Simulation summary

Formula; Symmetry; Case; Functional; Remark; Result
ThCo2Al5; Immm; (103) surface, no spin; r2SCAN meta-GGA; -; E_vac − EF 4.18 eV
MnFe3Al4; I4/mmm; (110) surface; r2SCAN meta-GGA; on the FeAl side of (110), O next to Al and Fe, H to Fe; dissociative chemisorption energy of H₂O with fragments on neighbouring sites at the r²SCAN level -1.34 eV
KNb6S8; P-3; -; r2SCAN meta-GGA; -; "density 5.12 g/cm3; E_compound − E_competing phases -61 meV atom⁻¹; cohesive energy per atom 5.56 eV/atom; density of states at the Fermi level 0.14 per eV per atom"
BaMgO₂; P3₁21; point defect Nᵢ; the study of a defect (r²SCAN, against HSE06's band edges); -; "defect formation enthalpy at mid-gap EF under the growth conditions most favourable to the defect 4.26 eV; formation energy of the interstitial with the Fermi level at midgap, referenced to the pure element 3.23 eV"
BeCd₃S₄; P4̄3m; (1 0 0) slab; r²SCAN+rVV10; -; E_surf 0.83 J m-2
La3Pd3Cu2; P-62m; -; r2SCAN meta-GGA; -; E_form -0.61 eV/atom
Ga₄GdNa; P6̄m2; (0001) slab; r2SCAN meta-GGA; on the Na side of (0001), N next to Na, H to Ga; dissociative chemisorption energy of NH₃ with fragments on neighbouring sites at the r²SCAN level -0.33 eV
ordered Sr₁.₅Ca₁.₅Ru₂O₇; P1; -; r2SCAN meta-GGA; -; "shear elastic modulus 65 GPa; Young's modulus 173 GPa"
AlNOZn; Pmc2₁; -; HSE06 hybrid DFT; -; theoretical min. direct gap 3.87 eV
CdMg₂Se₃; Cc; -; r²SCAN+rVV10; -; "density 4.12 g/cm3; E_compound − E_competing phases 17 meV atom⁻¹; cohesive energy per atom 3.39 eV/atom"
Cl₈Cs₃Mn₂; R3̄m; -; r²SCAN+U+rVV10; the magnetic order is undecided; "largest atomic magnetic moment 4.08 μ_B; magnetization 0.25 T; absolute spin polarisation at the Fermi level 100 %; ferromagnetic stabilization energy relative to the lowest competing magnetic order 0.0 meV per magnetic atom"
CeCr2B6; Immm; -; r2SCAN meta-GGA; -; "density 6.19 g/cm3; E_compound − E_competing phases -25 meV atom⁻¹; cohesive energy per atom 5.93 eV/atom; density of states at the Fermi level 0.32 per eV per atom"
orthorhombic BiSbSe₃; Pnma; -; G0W0 with the Wannier-Mott model (from r²SCAN); estimated for the indirect exciton, with the direct one at 1.48 eV, and with the binding by the Wannier-Mott model; theoretical G0W0+BSE optical gap 1.41 eV
ordered HgSe₀.₇₅S₀.₂₅; P3₂21; point defect Vac_Hg (q = 0); r²SCAN+rVV10; -; change in total cell magnetization due to one vacancy 0.00 μ_B
YRu2SiC; Cmcm; (001) surface; r2SCAN meta-GGA; -; E_vac − EF 3.27 eV
inverse Heusler Mn2CoSi; F-43m; -; r2SCAN meta-GGA; -; E_form of the lowest-energy stoichiometric antisite pair -0.39 eV